formula	space group	system	functional	remark	result
α-alumina	R-3c, rhombohedral	Pt interstitial defect (Pt_i), charge -1, spin 1/2, about C1 symmetry, nucleus: O with 3 Al at 1.78 to 1.89 Å and 1 Pt at 2.24 Å, 2.24 Å from the atom with the most spin	HSE06	this charge is never the stable one	local p-channel spin population (PAW-sphere projection) 0.085 electrons
antipolar Pbca phase of ZrO2 with Ca and Nb substituted on 3.12% and 6.25% of the cation sites, respectively	-	zero external stress, random alloy modelled by one Zr29Nb2CaO64 SQS	HSE06 on r2SCAN+rVV10 geometries	not checked against measurements	ΔE_HOMO relative to the polar Pca2_1 phase, aligned at the anions -0.09 eV; anion-aligned conduction band edge, with the polar Pca21 phase's conduction band edge as zero -0.03 eV
cluster of 4 Sn atoms on the clean β-Si3N4(0001) surface	-	lowest total energy among the structures sampled, no cluster-surface reaction	PBEsol	the same calculation in r2SCAN+rVV10 missed its lab check; the program warned about an electronic state; the surface is metastable, as it has a lower form	average binding energy per atom of the supported cluster, free-atom reference (positive = bound) 4.50 eV
surface reaction HCOOH* → HCOO* + H* on the (211) face of rhodium at an initial methylcyclopentadienyl (MeCp) coverage of 1.7 nm⁻²	-	1.78 nm² surface supercell	RPBE//rev-vdW-DF2	not checked against measurements; the layer has a lower arrangement that the search missed	reaction energy at infinite separation of the adsorbed species -1.06 eV